Ni(CO) on δ-Ni2Si(100), Ni-terminated, in the b < a < c axis setting
functional: rev-vdW-DF2
remark: this method missed its lab check
formation energy referenced to solid Ni and gas-phase CH4, H2O and H2: 0.94 eV

interstitial O in amorphous In-Ga oxide (In:Ga = 3:1), at a site where it rests at charge 0 as a peroxide ion, with O bonded to In at 2.16 Å, In at 2.25 Å, In at 2.45 Å, and O bonded to Ga at 2.01 Å, In at 2.10 Å, Fermi level at the conduction band minimum, against ½O2
functional: r²SCAN
remark: a learned potential made the glass; not checked against measurements, and a related check on crystals missed; one site in one model
energy required to form the defect in charge state 0: 0.52 eV
energy required to form the defect in charge state -2: -0.25 eV

fluorine interstitial (F_i) in a-In-Ga-Zn-O with In:Ga:Zn = 5:1:6, fluoride site in the -1 state, F–cation distances 1.98 Å (Ga) and 2.30 Å (Zn), EF at the CB edge, ref. ½F2
functional: HSE06
remark: a learned potential made the glass; not checked against measurements; one site in one model
energy required to form the defect in charge state -1: -2.97 eV

MoO* on Si-terminated tetragonal MoSi2(112) with O* preadsorbed at 12.1 nm⁻², 1.24 nm² of surface per periodic cell
functional: optB88-vdW//rev-vdW-DF2
remark: the same calculation in rev-vdW-DF2 missed its lab check on clean surfaces; the surface itself rearranges; the layer rearranges into a higher form than its reference, and a lower one may exist; an adsorbed atom has sunk below the surface; the layer has a lower arrangement that the search missed; may include a further rebuilding of the surface
ΔEf (vs. Mo(s), H2O(g), H2(g)): 0.84 eV
change in adsorption energy relative to the clean surface (positive = weaker binding): 1.55 eV

TiNI/TiN(100) with mixed N/Ti termination
functional: RPBE//rev-vdW-DF2
remark: the same calculation in rev-vdW-DF2 missed its lab check
formation energy referenced to solid Ti and gas-phase HI, NH3 and H2: -1.04 eV

Cl_i in low-density a-InGaZnO4 (ρ = 5.24 g/cm³), mean across sites, EF at CBM, reservoir ½Cl2
functional: HSE06 (relaxed in HSE06)
remark: a learned potential made the glass; not checked against measurements
energy required to form the defect in charge state -1: -1.41 eV

Ta(CH3)Cl2* on Al-terminated Al3Ta(110)
functional: rev-vdW-DF2
remark: this method missed its lab check
formation energy referenced to solid Ta and gas-phase CH4, HCl and H2: -2.08 eV

cyclo[CH2CH2CHCHCH] adsorbed on Mo/N-terminated β-Mo2N(001)
functional: optB88-vdW//rev-vdW-DF2
remark: the same calculation in rev-vdW-DF2 missed its lab check
E_f (vs. CH4(g), H2(g)): 3.27 eV

CH3CH2O adsorbed on Cu(111)
functional: optB88-vdW//rev-vdW-DF2
remark: the same calculation in rev-vdW-DF2 missed its lab check
E_f [CH4(g)/H2O(g)/H2(g) reference]: 1.18 eV

CNH on a ScSi(010) surface terminated by both Sc and Si atoms (indexed with c < a < b)
functional: rev-vdW-DF2
remark: this method missed its lab check
E_f [CH4(g)/NH3(g)/H2(g) reference]: 1.42 eV

AlBr2 adsorbed on the W(110) surface
functional: RPBE//rev-vdW-DF2
remark: the same calculation in rev-vdW-DF2 missed its lab check; a bond is so stretched that an adsorbate may be little more than its pieces; some starts fell apart, so it may be short-lived
ΔEf (vs. Al(s), HBr(g), H2(g)): -3.50 eV

atomic H adsorbed on Mo(110) precovered with 24.0 B per nm², 1.75 nm² cell
functional: rev-vdW-DF2
remark: this method missed its lab check on clean surfaces; the search may have missed a lower arrangement of the layer
E_form (ref. H2(g)): -0.76 eV

Cl_O in amorphous In-Ga-Zn-O (In:Ga:Zn = 4:2:3), where the host O had bonds of 2.08 Å to Zn and 2.11, 2.18 and 2.21 Å to In, Fermi level at the bottom of the conduction band, with respect to 1/2 Cl2 and 1/2 O2
functional: r²SCAN
remark: a learned potential made the glass; not checked against measurements; one site in one model; in a larger cell the conduction band may take its electrons
energy required to form the defect in charge state -1: 4.11 eV

RuHF4 adsorbed on Ru(0001)
functional: rev-vdW-DF2
remark: this method missed its lab check
ΔEf (vs. Ru(s), HF(g), H2(g)): -0.26 eV

BN(C(CH3)(NCH(CH3)2))(CH(CH3)2) adsorbed on Co(0001)
functional: r2SCAN+rVV10//rev-vdW-DF2
remark: the same calculation in rev-vdW-DF2 missed its lab check
reaction energy of formation from gaseous BH3, NH3, CH4 and H2: 4.53 eV

Al(N(CH3)2)3F surface species on the Al-terminated (100) facet of RuAl
functional: RPBE//rev-vdW-DF2
remark: the same calculation in rev-vdW-DF2 missed its lab check
formation energy with Al(s), CH4(g), NH3(g), HF(g) and H2(g) as reference species: 3.51 eV

oxygen interstitial (O_i) in a-In-Ga-Zn-O with In:Ga:Zn = 2:1:1, at a site where it rests at charge 0 as a peroxide ion, with O bonded to Zn at 2.06 Å, In at 2.18 Å, In at 2.40 Å, and O bonded to In at 2.16 Å, In at 2.19 Å, Zn at 2.28 Å, Fermi level at the conduction band minimum, against ½O2
functional: HSE06
remark: a learned potential made the glass; not checked against measurements, and a related check on crystals missed; a single hole may be bound too weakly; one site in one model
energy required to form the defect in charge state -1: 0.50 eV

amorphous gallium zinc oxide (Ga:Zn = 1:5 in atomic ratio) with interstitial fluorine, site of a threefold-coordinated fluoride anion at charge -1, F–Zn distances of 1.98, 2.14 and 2.49 Å, Fermi energy at the conduction band edge, with respect to ½F2
functional: r²SCAN
remark: a learned potential made the glass; not checked against measurements; one site in one model
energy required to form the defect in charge state -1: -3.55 eV

SiH2N(C(CH3)(NCH3))(CH3) adsorbed on Si-terminated MnP-type RhSi(011) (axes b < a < c)
functional: r2SCAN+rVV10//rev-vdW-DF2
remark: the same calculation in rev-vdW-DF2 missed its lab check
reaction energy of formation from gaseous CH4, NH3, SiH4 and H2: 1.78 eV

H(ads) on IrAl(110), Al/Ir-terminated
functional: rev-vdW-DF2
remark: this method missed its lab check
E_form (ref. H2(g)): -0.62 eV

atomic Al adsorbed on Al/Rh-terminated RhAl(110)
functional: RPBE//rev-vdW-DF2
remark: the same calculation in rev-vdW-DF2 missed its lab check
formation energy relative to Al(s): -0.36 eV

Ta(NH)F3 adsorbed on N-terminated ε-TaN(10-11)
functional: rev-vdW-DF2
remark: this method missed its lab check
formation energy referenced to solid Ta and gas-phase HF, NH3 and H2: -7.34 eV

self-trapped holes (a peroxide at charge +2) in amorphous In-Ga-Zn oxide (In:Ga:Zn = 1:2:1), on atoms within a few Å of an O site at the top of the valence band, originally bonded to Ga at 1.88 Å, Zn at 1.95 Å, Zn at 2.00 Å, Zn at 2.08 Å, Fermi level at the conduction band minimum, against the perfect film
functional: HISS
remark: a learned potential made the glass; not checked against measurements, and a related check on crystals missed; one site in one model
energy required to form the defect in charge state +2: 4.02 eV

CCCC adsorbed on Al-terminated Al3Ti(110)
functional: r2SCAN+rVV10//rev-vdW-DF2
remark: the same calculation in rev-vdW-DF2 missed its lab check
E_f (vs. CH4(g), H2(g)): 7.85 eV